Computed values

[r2SCAN meta-GGA] orthorhombic Ba6Cu4Sc3InO10Se4(111) (Amm2, no. 38): surface energy σ = 0.81 J m-2
[r2SCAN meta-GGA] tetragonal Mg2NiIn8(101) (P4/mmm, no. 123), spin-unpolarized (remark: perhaps lowered by a distortion): surface energy σ = 0.54 J m-2
[r2SCAN meta-GGA] Ni16Ge14BAs (Pm), (201) surface, no spin: surface energy σ = 1.37 J m-2
[r2SCAN meta-GGA] orthorhombic Sm3SbO7(001) (Cmcm, no. 63): surface energy σ = 1.32 J m-2
[r2SCAN+rVV10] rhombohedral ordered Bi2Te1.5S1.5(11-20) (R3m, no. 160): surface energy σ = 0.60 J m-2
[r2SCAN meta-GGA] monoclinic Ta3W5Mo4(111) (C2/m, no. 12): surface energy σ = 3.59 J m-2
[r2SCAN meta-GGA] Pr2PdSn6 (Cmmm), (130) surface: surface energy σ = 0.80 J m-2
[DFT (PBEsol)] V3Ni2Si (Fd-3m), (210) surface, no spin: surface energy σ = 2.57 J m-2
[r2SCAN meta-GGA] Mg3Se2S (Cc), (010) surface: surface energy σ = 0.58 J m-2
[r2SCAN meta-GGA] monoclinic Hf9Ta7N24(11-1) (P2, no. 3) (remark: may be polar): surface energy σ = 1.41 J m-2
[r2SCAN+rVV10] orthorhombic CdBeS2(120) (Pna21, no. 33): surface energy σ = 0.64 J m-2
[r2SCAN meta-GGA] tetragonal Ti3AlGeSi4(110) (I41/amd, no. 141): surface energy σ = 1.67 J m-2
[r2SCAN+rVV10] orthorhombic CuGaTeSe(012) (I212121, no. 24): surface energy σ = 0.56 J m-2
[r2SCAN+rVV10] cubic Na3TaSe4(411) (I-43m, no. 217): surface energy σ = 0.39 J m-2
[r2SCAN meta-GGA] ZrCu2Zn (Fm-3m), (211) surface: surface energy σ = 1.85 J m-2
[r2SCAN meta-GGA] monoclinic Zn7MnV16O48(001) (C2/m, no. 12) (remark: may be polar): surface energy σ = 1.20 J m-2
[r2SCAN meta-GGA] monoclinic Sc5Zr2Ta3Os10(21-1) (C2/m, no. 12): surface energy σ = 2.97 J m-2
[r2SCAN meta-GGA] rhombohedral Y3Bi13O24(0001) (R3, no. 146): surface energy σ = 0.58 J m-2
[r2SCAN meta-GGA] orthorhombic Sr2BiVO6(110) (Cmc21, no. 36): surface energy σ = 0.68 J m-2
[r2SCAN meta-GGA] orthorhombic ordered Ta1.5Nb0.5Ni(001) (Fmm2, no. 42), spin-unpolarized: surface energy σ = 2.85 J m-2
[r2SCAN meta-GGA] tetragonal AgCdAsS3(100) (P4322, no. 95): surface energy σ = 0.28 J m-2
[DFT-LDA] trigonal TiNb2S6(0001) (P-3m1, no. 164): surface energy σ = 0.18 J m-2
[r2SCAN+rVV10] triclinic Li16Zn8Al16Se37S2(10-1) (P1, no. 1): surface energy σ = 0.73 J m-2
[r2SCAN+rVV10] anti-Ruddlesden–Popper Ca4As2O(001) (I4/mmm, no. 139): surface energy σ = 0.74 J m-2
[r2SCAN meta-GGA] hexagonal Be2AlCN(11-20) (P63cm, no. 185): surface energy σ = 1.87 J m-2
[r2SCAN meta-GGA] tetragonal TaV2O6(110) (P42/mnm, no. 136): surface energy σ = 0.87 J m-2
[r2SCAN+rVV10] orthorhombic ordered Hg0.75Cd0.25Se(230) (Pmn21, no. 31): surface energy σ = 0.30 J m-2
[r2SCAN meta-GGA] orthorhombic MgBeSe2(100) (Pna21, no. 33): surface energy σ = 0.46 J m-2
[r2SCAN meta-GGA] cubic LaY7N8(210) (Fm-3m, no. 225): surface energy σ = 1.55 J m-2
[r2SCAN meta-GGA] Nb4PtZn2 (Cmmm), (001) surface: surface energy σ = 2.32 J m-2
[r2SCAN meta-GGA] GeSeF2 (Pna21), (010) surface: surface energy σ = 0.05 J m-2
[r2SCAN meta-GGA] MgBeC (P63/mmc), (0001) surface: surface energy σ = 1.54 J m-2